Simulation summary

## RbKCl₂F₁₂ (R3̄, No. 148), -1% equibiaxial strain in (112̄0)
DFT-PBEsol results
hole effective mass (harmonic mean over directions): 4.453 m0
ΔE vs. the undeformed cell: 0.879 meV/atom
average in-plane stress (σ_xx + σ_yy)/2 (tensile > 0): -0.346 GPa

## Sr₁₀N₄SeS₃ (P1, No. 1), -3% equibiaxial strain in (010)
MS0 results
hole effective mass (harmonic mean over directions): 1.820 m0

## Sr₂SiGeH₁₂ (R3̄m, No. 166), +1.2% equibiaxial strain in (0001)
DFT-HSE06 results
remark: doubtful
hole effective mass (harmonic mean over directions): 0.724 m0

## hexagonal molybdenum ditelluride, +0.75% equibiaxial strain in (112̄0)
DFT-HSE06 results
remark: doubtful
hole effective mass (harmonic mean over directions): 1.203 m0

## Sr₃CaO₄ (Pm3̄m, No. 221)
AM05+U results
hole effective mass (harmonic mean over directions): 0.844 m0

## SrAlGeH (P3m1, No. 156)
DFT-r2SCAN results
hole effective mass (harmonic mean over directions): 5.504 m0

## C₂MgN₂Se₂ (P2₁/c, No. 14)
r²SCAN+D3(BJ) results
hole effective mass (harmonic mean over directions): 1.374 m0

## C18H14O2S2 (P-1), at 1 GPa
PBEsol+D3(BJ) results
hole effective mass (harmonic mean over directions): 1.476 m0

## IrSi₄O₁₀ (P4/ncc, No. 130)
LDA+U results
hole effective mass (harmonic mean over directions): 3.294 m0
largest local spin magnetic moment μ_spin: 1.730 μB

## AgAlGeS₄ (I4̄, No. 82), [001] axis strained uniaxially by +2%
DFT (LDA) results
hole effective mass (harmonic mean over directions): 1.409 m0
median optical transition energy: 5.464 eV
ΔE vs. the undeformed cell: 0.753 meV/atom
σ_uniaxial (tensile > 0): 0.603 GPa

## Cs₂CdTiO₄ (I4̄, No. 82)
DFT-r2SCAN results
remark: doubtful
hole effective mass (harmonic mean over directions): 2.810 m0

## Al2B4SbPAs4 (Cm)
r²SCAN+rVV10 results
hole effective mass (harmonic mean over directions): 0.244 m0

## K₇AgO₄ (Imm2, No. 44)
DFT-PBEsol results
remark: doubtful
hole effective mass (harmonic mean over directions): 3.982 m0

## PN2Br5 (P1)
rev-vdW-DF2 results
remark: doubtful
hole effective mass (harmonic mean over directions): 3.913 m0

## Cu₂ZnSiS₂Se₂ (Fmm2, No. 42), pressurized to 8 GPa
DFT-PBEsol results
hole effective mass (harmonic mean over directions): 0.374 m0

## magnesium titanate (MgTiO₃) (P4mm, No. 99), same cell size and shape as MgHfO₃
DFT-r2SCAN results
remark: doubtful
hole effective mass (harmonic mean over directions): 1.749 m0

## C₄H₉NO₄Se (Pc, No. 7), pressurized to 3 GPa
DFT (LDA) results
hole effective mass (harmonic mean over directions): 1.536 m0

## SrYCuS₂Se (Cmcm, No. 63)
AK13 results
hole effective mass (harmonic mean over directions): 0.979 m0

## C₂₂H₁₂Se₂ (P1, No. 1)
r²SCAN+D3(BJ) results
remark: doubtful: the cell isn't fully relaxed
hole effective mass (harmonic mean over directions): 1.640 m0

## ruthenium tetroxide (RuO₄) (C2/c, No. 15), -2% equibiaxial strain in (100)
HSE06+D3(BJ) results
remark: doubtful
hole effective mass (harmonic mean over directions): 2.174 m0

## CsFeF₆ (R3̄m, No. 166)
DFT-PBEsol results
hole effective mass (harmonic mean over directions): 5.140 m0
G_VRH: 5.97 GPa
Young's modulus (Voigt–Reuss–Hill average): 15.86 GPa
C11: 27.64 GPa
C12: 11.61 GPa
C13: 6.46 GPa

## Be2Mg3Se2Te3 (R3m), -2% biaxial strain in the (0001) plane
r²SCAN+rVV10 results
hole effective mass (harmonic mean over directions): 0.468 m0
ΔE vs. the undeformed cell: 6.294 meV/atom
average in-plane stress (σ_xx + σ_yy)/2 (tensile > 0): -1.956 GPa

## chlorine azide (N₃Cl) (Cmc2₁, No. 36)
rev-vdW-DF2 results
remark: doubtful
hole effective mass (harmonic mean over directions): 6.143 m0

## C2Br3N (P21/c), at 1.5 GPa
DFT (LDA) results
remark: doubtful
hole effective mass (harmonic mean over directions): 3.138 m0

## anticotunnite lithium oxide
AM05 results
remark: doubtful
hole effective mass (harmonic mean over directions): 1.520 m0

## SrMgO4 (C2)
DFT-PBEsol results
hole effective mass (harmonic mean over directions): 1.776 m0
median optical transition energy: 9.454 eV

## double perovskite Sr₂CoNbO₆ (Fm3̄m, No. 225)
mBJ results
remark: doubtful
hole effective mass (harmonic mean over directions): 4.141 m0

## AgHgS (Ima2)
SCAN+rVV10 results
hole effective mass (harmonic mean over directions): 1.079 m0
median optical transition energy: 3.756 eV

## corundum-type indium(III) oxide (R3̄c, No. 167)
EV93 results
remark: doubtful
hole effective mass (harmonic mean over directions): 1.760 m0

## Al3InP4S12Se4 (P1), on the lattice of Al3GaP4S12Se4
DFT-PBEsol results
hole effective mass (harmonic mean over directions): 0.757 m0
median optical transition energy: 5.393 eV

## C2H18CdN2O12S2 (P-1), at 1 GPa
rVV10 results
remark: doubtful
hole effective mass (harmonic mean over directions): 3.854 m0

## MgCd₆Se₅Te₂ (R3m, No. 160)
DFT-r2SCAN results
hole effective mass (harmonic mean over directions): 0.334 m0